Computed values

Within r2SCAN, Ti<sub>3</sub>AlB<sub>2</sub> (space group Pmmm) is found to have a D<sub>calc</sub> of 4.28 g cm⁻³, an energy above the lowest-energy combination of other phases of 41 meV/atom, an energy of cohesion of 5.71 eV per atom and a density of states at the Fermi energy of 0.40 per eV per atom.

Within r2SCAN, K<sub>2</sub>AuOI (space group Pmma) is found to have a cell volume per atom of 26.6 Å³/atom.

CsSi2O3N (space group Imma) was studied in r2SCAN+rVV10, where its D<sub>calc</sub> equals 3.76 g cm⁻³, its energy above the lowest-energy combination of other phases equals 23 meV/atom and its energy of cohesion equals 5.85 eV per atom.

Within r2SCAN+rVV10, Sc2CF2 (space group Cmce) is found to have a ΔE<sub>f</sub> of -2.71 eV per atom.